Computed values

TiCoNiZn [F-43m], Ir substituting for Co, 1 in 8 | PET-OMat-S (machine-learned potential) | energy of substitution: -0.70 eV
MgPd2Cu [P4/mmm], neutral Cu-on-Pd antisite, 32-atom cell, from the pure elements | DFT-r2SCAN | formation enthalpy: 0.87 eV
Sr2GeO4 [P21/m], (110) surface, 7.9 Å film | DFT-HSE06 | calculated energy band gap: 3.87 eV
gallium monoxide [No. 44], (110) surface plane, 11.5 Å film | DFT-r2SCAN | average nearest-neighbor distance ⟨dNN⟩: 1.864 Å | separation of the film's two opposite outermost atomic planes: 10.43 Å | minimum atomic pair distance r_min: 1.807 Å
tantalum phosphide [No. 109] | DFT-HSE06 | calculated electronic gap between occupied and empty levels: 0.000 eV
Ir₃Ge [No. 140], Ru replacing Ir (RuIr) (12-fold site), 16.7% Ru | optB88-vdW | average DOS within approximately ±0.4 eV of the Fermi level: 0.928 states/eV per atom
MnFe2Pt [I4/mmm], (100) surface, 3.6 Å film | DFT-PBEsol (remark: not the ground state) | average DOS within approximately ±0.2 eV of the Fermi level: 1.036 states/eV per atom | DOS spin polarization near EF: -45.20 % | maximum site-projected spin moment: 3.923 Bohr magnetons
ScTi₂Ga₄ [No. 139], (101) surface plane, 8.3 Å film | DFT (LDA) (remark: doubtful: it includes the strain energy of another functional's geometry) | E_surf: 1.69 J/m2
tetragonal double perovskite Cs₂AgAuCl₆, (100) surface plane, 7.2 Å film | DFT (LDA) | calculated energy band gap: 1.52 eV
MgCd₄Se₅ [No. 8] | HSE12s | calculated smallest valence-to-conduction band gap at the same k-point: 1.923 eV | directional harmonic mean hole mass ⟨1/mh*⟩⁻¹: 0.335 m_0
Mg₆Pt₂Ag [No. 164], (10-11) surface plane, 7.2 Å film | DFT-PBEsol | E_surf: 0.93 J/m2
Mg₄S₃Te [No. 115] | r2SCAN50 | calculated energy band gap: 4.71 eV
scheelite-type BaMoO4 [I41/a] | DFT-HSE06 | enthalpy of formation: -2.58 eV per atom [experiment: formation enthalpy -1548 kJ/mol, or -2.674 eV/atom]
TaCu [No. 129], (100) surface plane, 11.1 Å film | DFT-HSE06 | calculated energy band gap: 0.00 eV
KV₅S₈ [No. 12], neutral S vacancy (Vac_S) (site 1 of 4), 28-atom cell | DFT-r2SCAN | mean radial displacement of the defect's first coordination shell (positive outward): 0.120 Å | maximum host-atom displacement Δr_max: 0.176 Å
Ti2NiAl3 [P63/mmc], (10-10) surface, 4.4 Å film | HSE12s | average DOS within approximately ±0.2 eV of the Fermi level: 0.373 states/eV per atom | DOS spin polarization near EF: -4.18 % | maximum site-projected spin moment: 1.115 Bohr magnetons